Simulation summary

Within HSE03, C substituting for O (site 1 of 2) in KSrNb2O6 (Cmmm) (1 in 18) is found to have a DOS within ~0.4 eV of EF of 0.126 states/eV per atom.